- epitaxial Ni strained to the in-plane lattice of Ti(0001), film thickness of 2 monolayers: r2SCAN+rVV10 (remark: the slab's magnetism may be an artefact) surface work function 4.16 eV, minimum interatomic distance between the first monolayer and substrate Ti 2.47 Å, layer-resolved Hirshfeld spin moment per atom of the top layer, absolute value 1.05 μB, εd − EF (top layer) -1.74 eV